First-principles data

Within RPBE on rescaled r2SCAN geometries, one F atom captured by the Mo monovacancy in molybdenum phosphide (P-6m2) (remark: not checked against measurements) is found to have a log₁₀ c_v for 50% F trapping at 100 °C (c_v in vacancies per host atom) of -29.3, a log₁₀ c_v for 50% F trapping at 400 °C (c_v in vacancies per host atom) of -16.7 and a log₁₀ c_v for 50% F trapping at 800 °C (c_v in vacancies per host atom) of -10.9.
Within harmonic transition-state theory on rev-vdW-DF2, the reaction Ir(MeCp)(chd)* → Ir(chd)* + (MeCp)* on Ir(211) precovered with 5.5 H per nm² (1.82 nm² cell, chd: 1,3-cyclohexadiene) (remark: this method missed its lab check on clean surfaces' barriers; may be too fast, as any rise to the separated fragments isn't counted) is found to have a log10 γ (reaction probability per gas-phase collision with the surface, no blocking by the layer, 300 °C) of 0.0.
Within r2SCAN meta-GGA, interstitial H near the amorphous Al2O3/β-Ga2O3(-201) interface (0.2 Å into the β-Ga2O3 from interface 1, bonded to 1 O at charge +1, bonded to 3 Al at charge -1) (remark: one site in one model; the same calculation in HSE06 missed its lab check) is found to have a defect effective U parameter centered on charge state 0 of -2.87 eV.
2H-phase MoSe2 (P63/mmc) with 2.08% Te-for-Se substitution (dopant concentration 6.7×10²⁰ cm⁻³) (bulk layered compound, periodic impurities in the neutral charge state, lattice vectors from r2SCAN+rVV10 before doping, SOC off) was studied in LAK on r2SCAN+rVV10 geometries (remark: not checked against measurements), where its number of itinerant carriers in the host bands per dopant equals 0.00.
Au segregated at the Σ3 (111)[1-10] symmetric tilt grain boundary in fcc Cu (area per solute atom of 0.66 nm²) was studied in r2SCAN meta-GGA (remark: not checked against measurements), where its surface binding energy of the solute relative to a substitutional site in bulk Cu, negative for binding, at the most stable site on either fracture surface equals -0.63 eV.
A Ga atom (bonded to 4 O; 3.89 Å from the defect) at an O vacancy (charge +2; the missing O was bonded to 1 In, 1 Ga and 1 Zn; nearest metals Zn at 1.7 Å, Ga at 1.9 Å, In at 2.3 Å, Ga at 3.5 Å and Ga at 3.8 Å) in amorphous In-Ga-Zn oxide (In:Ga:Zn = 2:3:1) was studied in LAK on r2SCAN geometries (remark: such values missed their lab check; a learned potential made the glass), where its ⁷¹Ga quadrupole coupling constant (C_Q) equals 15.5 MHz.
The reaction Sc(Me2amd)* + H(Me2amd)(g) → Sc(Me2amd)2* + H* (on O) (Me2amd = N,N'-dimethylacetamidinate) at a top Sc atom (originally bonded to 5 O) on Sc2O3 (bixbyite), (111) surface, no adsorbates (in-plane supercell area: 1.67 nm2) was studied in rev-vdW-DF2//r2SCAN+rVV10 (remark: not checked against measurements; a state may be metastable), where its reaction energy ΔE for taking up the ligand equals -0.23 eV.
An O atom (neighbours In at 2.01 Å (which has 5 O), In at 2.05 Å (6 O), In at 2.24 Å (5 O); 3.49 Å from the defect) at an O vacancy holding one H (charge -1; as H on metal; the missing O was bonded to 3 In; nearest metals In at 2.0 Å, In at 2.1 Å, In at 2.3 Å, In at 3.1 Å and In at 3.3 Å) in a-InGaZnO (In:Ga:Zn = 4:1:1) was studied in r2SCAN ΔSCF (remark: not checked against measurements; a learned potential made the glass; metals trap two of the electrons, and in HSE06 such forms are almost never as stable as charge +1; includes a lasting rearrangement of the glass; without the cell's charged background, about 0.2 eV higher per unit of positive charge), where its O 1s core-level shift (CLS) from the mean O binding energy in the pristine film equals -0.94 eV.
a Si monovacancy near the interface between SiO2 and Si(111) (4.0 Å from interface 1 into the Si, bonded to 4 Si atoms) was studied in r2SCAN meta-GGA (remark: one site in one model; shallow levels aren't counted; a nearby site is lower; a lower state of another sort isn't counted), where its stable charge state at the Si VBM equals 0.00 e and its stable charge state at the Si CBM equals -1 e.
Within r2SCAN+rVV10, anion-substituted WZ GaN ([As] = 4.17% of anions) (zero stress, Ga48N46As2 supercell, homogeneous polarization switching via the layered hexagonal phase) (remark: this method missed its lab check; real films switch at far lower fields) is found to have a forward-switching intrinsic E_c, from the steepest gradient of the energy–polarization path of 38.2 MV/cm and an intrinsic E_c from the steepest slope of the path (backward) of 38.1 MV/cm.
Within r2SCAN meta-GGA, Pd_i migration in molybdenum mononitride (Pnma) (cell edges ordered b < c < a) is found to have a Bader charge of Pd in the lowest-energy configuration of -0.71 e, a Pd magnetic moment in the lowest-energy configuration of 0 μB, a ground-state relaxation volume of 22.7 Å^3, a shortest Pd-Mo distance in the lowest-energy state of 2.40 angstrom and a shortest Pd-N distance in the lowest-energy state of 2.68 angstrom.
the reaction Rh(hfac)(CO)2* → Rh(CO)2* + hfac* on Rh(111) precovered with 2.5 I per nm² (1.57 nm² cell, hfac: hexafluoroacetylacetonate) was studied in RPBE//rev-vdW-DF2 (remark: this method puts whole depositions too far uphill; a ligand is bound by another atom than usual), where its reaction energy with each species adsorbed separately equals -0.18 eV.
the gas-phase ion-pair formation e⁻ + LaCp2(SiH3) → LaCp(SiH3)⁺ (rearranged) + Cp⁻ + e⁻ was studied in PBE0-D3(BJ)//ωB97X-D3(BJ) (remark: not checked against measurements), where its thermodynamic threshold energy at 0 K equals 7.49 eV.
An O atom (bonded to 1 Ga and 2 Zn; 3.72 Å from the defect) at interstitial H (charge -1; as H on metal; nearest metals Ga at 1.6 Å, Zn at 2.9 Å, Zn at 3.1 Å, Ga at 3.2 Å and Zn at 3.4 Å) in amorphous Ga-Zn-O with Ga:Zn = 1:2 was studied in r2SCAN meta-GGA (remark: not checked against measurements; a learned potential made the glass; usually not the lowest form at this charge; without the cell's charged background, about 0.2 eV higher per unit of positive charge; with the core hole its sign may differ), where its initial-state ΔBE(O 1s) vs. the O mean in the defect-free film equals -0.13 eV and its initial-state O 1s core-level binding energy shift relative to the same atom in the defect-free structure equals 0.02 eV.
Within RPBE on r2SCAN geometries, Hf migration by the vacancy mechanism in Ta2N (P-31m) (on Ta's site, paired with a vacancy of Ta, rich limits set by the pure elements or spontaneous vacancies, ignoring other compounds) (remark: the same calculation in r2SCAN missed its lab check; diffusion in real samples may be far faster) is found to have a diffusion activation energy at the equilibrium vacancy concentration under Ta-rich conditions of 5.70 eV and a diffusion activation energy at the equilibrium vacancy concentration under N-rich conditions of 4.53 eV.
the saddle point for the gas-phase NbH2F3 + H2 → NbH3F2 + HF protonolysis reaction (singlet PES) was studied in ωB97X-D3(BJ), where its imaginary frequency magnitude equals 800 cm⁻¹, its additional inter-reactant Nb–H bond distance equals 2.02 angstrom, its Mayer bond order of the additional Nb–H bond between the two reactants equals 0.20 and its q_Hirshfeld (first reactant fragment) equals -0.03 e.
Within LAK on r2SCAN+rVV10 geometries, substitutionally N-doped HfS2 (P-3m1, 2.08% of S sites, 6.2×10²⁰ cm⁻³) (bulk layered compound, periodic impurities in the neutral charge state, lattice vectors from r2SCAN+rVV10 before doping, SOC off) (remark: the same calculation in HSE06 missed its lab check) is found to have an optical m* (undoped host, RBA, same hole density p) of 0.850 m_e and a ħω_p (unscreened, undoped host in the RBA, equal hole density) of 1.00 eV.
the reaction Cu(dmap)2* → Cu(dmap)* + dmap* on Al/Cu-terminated θ-CuAl2(101) (dmap: 1-dimethylamino-2-propoxide) was studied in RPBE//rev-vdW-DF2 (remark: it probably has a faster way to split), where its apparent activation barrier, referenced to the gas-phase reactant equals -2.04 eV.
Within HSE06 hybrid DFT, a complex of a N interstitial defect and a S-on-C substitution in 4H-silicon carbide (4H polytype, charge 0, spin 1/2, on the hexagonal site of C, about C1 symmetry, nucleus: Si with 3 C at 1.84 to 1.88 Å, 1 S at 2.14 Å and 1 Si at 2.63 Å, with the most spin) (remark: this charge is never the stable one; the isotropic part lacks core polarization) is found to have a ²⁹Si isotropic hyperfine coupling constant of -109 MHz and an axial component b of the ²⁹Si hyperfine tensor (A∥ = a + 2b) of -29.5 MHz.
Within B3LYP-D4/C-PCM, the second transition state for cleavage of the Si-N bond in the silicon nitride cluster model Si(OH)3-NHSiH3 by aqueous HF2⁻ (1 further explicit water, etchant at 1 mol/L, associative path; at this point: 2 H transfers) is found to have a Si–N_LG distance (LG: leaving group) of 1.826 angstrom and an imaginary frequency magnitude of 1112 cm⁻¹.
C on O's site next to C on O's site in alpha-Al2O3 (R-3c) (charge +1, spin 1/2, about C1 symmetry, nucleus: Al with 5 O at 1.86 to 1.98 Å and 1 C at 2.04 Å, 2.04 Å from the atom with the most spin) was studied in PBEsol on HSE06 geometries (remark: the isotropic part lacks core polarization), where its ²⁷Al isotropic hyperfine coupling constant equals 74.2 MHz and its ²⁷Al anisotropic hyperfine constant b (A∥ = a + 2b) equals 5.55 MHz.
Within HSE06 on r2SCAN geometries, an In atom (with a share of the trapped electrons; neighbours O at 2.09, 2.21, 2.32 and 2.38 Å; nearest metal In at 3.03 Å; 2.85 Å from the defect) at interstitial H (charge -1; as a hydroxyl; nearest metals Zn at 2.5 Å, In at 2.6 Å, In at 2.8 Å, In at 2.9 Å and In at 3.3 Å) in a-InGaZnO (In:Ga:Zn = 10:1:1) (remark: such values missed their lab check, which had only other elements; a learned potential made the glass; it may ionize in a larger cell; metals trap two of the electrons, and in HSE06 such forms are almost never as stable as charge +1) is found to have a ¹¹⁵In NQCC (C_Q) of -412 MHz and an EFG asymmetry parameter η of 0.26.
A Cl atom (bonded to Ge of the surface) of the adsorbed product of the step ZrCl4 → ZrCl3* + Cl* on bare Ge(100), with buckled dimers (p(2×2)) (coverage 0.78 per nm²) was studied in r2SCAN on r2SCAN+rVV10 geometries (remark: the product may have lower forms), where its Bader atomic charge q(Cl) in the electronic ground state equals -0.56 e, its Bader charge on core-ionised Cl, counting the hole's positive charge equals 0.07 e and its gain in QTAIM electron population of the adsorbate due to the core hole (exaggerates the charge transfer) equals 0.30.
Within r2SCAN meta-GGA, silica (P41212) (α-cristobalite, shear on (001) along [010], other stresses relaxed) is found to have an elastic strain energy per atom at a shear strain of 1.4% of 0.7 meV/atom, an elastic strain energy per atom at a shear strain of 2.4% of 2.0 meV/atom, an elastic strain energy per atom at a shear strain of 3% of 3.0 meV/atom, an elastic strain energy per atom at a shear strain of 3.5% of 4.1 meV/atom, an elastic strain energy per atom at a shear strain of 4.4% of 6.3 meV/atom and an elastic strain energy per atom at a shear strain of 5.2% of 9.1 meV/atom.
Within PBEsol on r2SCAN+rVV10 geometries, a shorted capacitor of tetragonal (P4mm) BaTiO3 (001) on SrO-ended SrRuO3(001) and under Pt(001) (17 cation planes thick, ending in TiO2, cubic perovskite SrRuO3 and fcc Pt strained to fit the film, abrupt single-domain model, polarized away from the top interface) (remark: not checked against measurements; sensitive to spin; a band edge is near the Fermi level in r2SCAN+rVV10, so carriers may spill into the film) is found to have an E_⊥ in the film (normal to the film plane, negative if opposing P) of -0.8 MV/cm.
Within DD-r2SCAN, a Ga vacancy defect in zinc blende gallium antimonide (lowest-energy configuration for each charge state) (remark: the spin is unsure; not checked against measurements) is found to have a relaxation volume (charge state -1, electron reservoir at the VBM) of -21.6 Å^3, an Ω_rel for q = -1 with E_F at the conduction-band minimum of -44.8 Å^3, a gradient of formation energy against tensile biaxial strain, (001) plane, charge -1, p-type limit (E_F at VBM) of 85 meV/%, a dE_f/dε for uniaxial stress ∥ [110] (ε > 0 in tension, q = -1, E_F = E_VBM, min. over orientations) of 18 meV/% and a strain coefficient of the formation energy (tension positive) for uniaxial loading along [110] with free lateral relaxation, most positive over orientations, charge -1, Fermi level at E_V of 65 meV/%.
Within DD-RSH-CAM, a Hf-on-La substitution in cubic lanthanum oxide (at the 8a Wyckoff position with 6 O nearest neighbours, average distance 2.45 Å) (remark: spin-orbit coupling matters here, and is left out; a less sure level; may be too shallow; less sure for a partly filled d or f shell; r2SCAN misplaces the host's 4f levels; the host's gap may be too wide; this method missed its lab check) is found to have a transition level ε(0/+1) measured from the VBM of 5.33 eV and a transition level ε(0/+1) measured down from the CBM of 0.89 eV.
An Al atom (bonded to 6 O at 1.76 to 2.17 Å; bonded to the added O; 3.6 Å into the amorphous Al2O3 from the electrode's outer plane) at interstitial O (1.4 Å outside the electrode's outer plane) in a stack of W(110)/a-Al2O3/W(110) (+6.2 O/nm²) was studied in PBEsol ΔSCF on r2SCAN geometries (remark: atoms' shifts narrowly missed their lab check; one small model of the interface; the stack has a lower, rebuilt form; the oxide's binding energies are probably too high), where its Fermi-level-referenced Al 2p binding energy (calibrated with one measured line) equals 75.20 eV.
Within r2SCAN meta-GGA, a Ga atom (bonded to 4 O; 3.85 Å from the defect) at an O vacancy holding one H (charge +1; as H on metal; the missing O was bonded to 2 Ga and 1 Zn; nearest metals Ga at 2.0 Å, Ga at 2.0 Å, Zn at 2.6 Å, Ga at 3.1 Å and Ga at 3.3 Å) in amorphous Ga-Zn-O with Ga:Zn = 5:1 (remark: such values missed their lab check; a learned potential made the glass) is found to have a ⁷¹Ga quadrupole coupling constant (C_Q) of 20.5 MHz and an EFG asymmetry parameter η of 0.67.
Within HSE06 on r2SCAN geometries, the P primary knock-on atom (PKA) in gallium phosphide (F-43m) (PKA coordinated by 4 Ga, 144-atom supercell, 0 K, recoil about 3° off [110] and 33° from the direction to a bonded neighbor, impact parameter 0.2 Å with the P atom 3.9 Å ahead, single trajectory, PKA energy 15.7 eV) (remark: not checked against measurements) is found to have a stored defect energy after relaxation of 4.34 eV.
diffusion of the substitutional Ti–Rh-vacancy pair along the Σ3 (112)[1-10] STGB of CsCl-type RhAl was studied in RPBE (remark: not checked against measurements; not relaxed in its magnetic state), where its ΔE_seg (reference: same defect in bulk RhAl, negative = segregation favored) equals -0.82 eV.
An O atom (bonded to 1 In and 3 Zn; 3.22 Å from the defect) at an O vacancy (charge +2; the missing O was bonded to 2 In and 2 Zn; nearest metals Zn at 1.7 Å, In at 2.2 Å, In at 2.3 Å, Zn at 2.9 Å and Zn at 3.2 Å) in amorphous In-Zn oxide (In:Zn = 1:2) was studied in r2SCAN meta-GGA (remark: such values missed their lab check; a learned potential made the glass), where its ¹⁷O QCC (C_Q) equals -2.33 MHz and its EFG asymmetry parameter η equals 0.45.